Calculated properties

Task: estimate the LDA result for a sheet of 3R-tungsten disulphide (1 layer).
Answer: energy of cleavage 0.19 J/m^2

Q: What does GGA-PBE give for a (10-10)-oriented surface of PdNi2 [P-3m1] (6.9 Å film)?
A: The total magnetic moment per atom is 0.60 μB per atom.

Q: What does GGA-PBEsol give for a (001)-oriented surface of Ta2VC3 [Immm] (13.8 Å film)?
A: The workfunction is 4.13 eV.

Task: estimate the LDA result for the (001) surface of thenardite (Na2SO4) [Fddd] (9.4 Å film).
Answer: ionization potential 7.09 eV

Task: estimate the WC result for a neutral Al-on-Rh antisite in Rh3Al [P63/mmc] (24-atom cell, Rh-rich) (remark: doubtful: it includes the strain energy of another functional's geometry).
Answer: E_form 0.66 eV

Task: estimate the GGA-PBEsol result for neutral Vac_{Si} in tetragonal tungsten silicide (27-atom cell, W-rich).
Answer: E_form 2.20 eV

Q: What does GGA-PBE give for AlBP2 [P-4m2]?
A: The V/N is 16.0 A^3/atom.

Q: What does HSE06@PBE give for the (100) surface of SrI2 [Pnma] (6.3 Å film)?
A: The calculated E_gap is 4.91 eV.